La₂TiIr₄P₃ (space group P4̄m2, no. 115) by GGA-PBEsol => density of states within about 0.4 eV of the Fermi level 0.542 states/eV per atom
Pt₄NiCuAl₉ (space group Cm, no. 8), neutral V_Al center (site 1 of 9), 45-atom simulation cell by vdW-DF2 => density of states within about 0.4 eV of the Fermi level 0.451 states/eV per atom
CsTcCl₆ (space group R3̄m, no. 166), K_Cs center, substitution level 1/4 by optPBE-vdW (remark: doubtful: the average over energy may be far from the value at the Fermi level itself, and can even change the other way) => density of states within about 0.4 eV of the Fermi level 0.900 states/eV per atom
TiNb2Ge6 (space group C222), Sn substituting for Ge (next to 5 Ge, 2 Nb and 3 Ti), 1 in 24 by r²SCAN => density of states within about 0.4 eV of the Fermi level 0.317 states/eV per atom
V₃Cu₂ (space group I4/mmm, no. 139), Pd_Cu center, substitution level 1/10 by BEEF-vdW => density of states within about 0.4 eV of the Fermi level 0.855 states/eV per atom
PtTe₂ (space group P3̄m1, no. 164), Sn_Te center, substitution level 1/18 by r²SCAN => density of states within about 0.4 eV of the Fermi level 0.325 states/eV per atom
MgPtTe (space group F4̄3m, no. 216), neutral V_Mg center, 24-atom simulation cell by r²SCAN => density of states within about 0.4 eV of the Fermi level 0.168 states/eV per atom
Hf₃Zr₃CN₅ (space group Pmm2, no. 25) by WC => density of states within about 0.4 eV of the Fermi level 0.270 states/eV per atom
CrPd₁₄Ag (space group P4/mmm, no. 123) by HSE06 => density of states within about 0.4 eV of the Fermi level 0.612 states/eV per atom, spin polarisation near the Fermi level -56.54 %, largest spin moment on one atom 3.633 μB
Ca₃ZnAl₃Ge₂ (space group P31m, no. 157) by HSE12s => density of states within about 0.4 eV of the Fermi level 0.270 states/eV per atom
MoAs₂ (space group C2/m, no. 12), Si_Mo center, substitution level 1/12 by LDA => density of states within about 0.4 eV of the Fermi level 0.428 states/eV per atom
CaTaPd₆ (space group P4/mmm, no. 123) by r²SCAN => density of states within about 0.4 eV of the Fermi level 0.350 states/eV per atom
BaPt₂In (space group P6₃/mmc, no. 194), Sr_Ba center, substitution level 1/8 by HSE06 (remark: doubtful) => density of states within about 0.4 eV of the Fermi level 0.323 states/eV per atom
SrCa5Mg4 (space group P4/mmm) by mBEEF => density of states within about 0.4 eV of the Fermi level 0.857 states/eV per atom
Ti₄Al₃ (space group Cmmm, no. 65), Zn_Al center, substitution level 1/12 by TM => density of states within about 0.4 eV of the Fermi level 0.700 states/eV per atom
Y₃Ag₃Ga₈ (space group C2/m, no. 12) by LDA => density of states within about 0.4 eV of the Fermi level 0.293 states/eV per atom